cubic Y2O3 in Ia-3, H_i–Zr_Y complex, charge -1, spin 1/2, on the Y site with 6 O at a mean 2.28 Å, about C1 symmetry, nucleus: Y with 6 O at 2.25 to 2.35 Å, 3.78 Å from the atom with the most spin by PBEsol on HSE06 geometries (remark: hardly checked against measurements for such a metal; the isotropic part lacks core polarization) -> ⁸⁹Y isotropic hyperfine coupling constant -6.80 MHz, anisotropic ⁸⁹Y hyperfine parameter b (A∥ = a + 2b) -1.46 MHz